Within r²SCAN, Vac_Te⁰ (site 3 of 4) in triclinic MoTe8TiW2 in P1, #1 (24-atom supercell) is found to have a mean density of states in a window of roughly ±0.4 eV centred on E_F of 0.479 states/eV per atom.